Calculated properties

[HSE06] GaAl7N8 (space group Cm), Sc_Al center, an ordered alloy, on the 2a site with 4 N neighbours at a mean 1.90 Å: nearest-neighbour Sc–N distance, charge state 0 = 2.03 angstrom, Sc displacement from the ideal lattice site, charge state 0 = 0.05 angstrom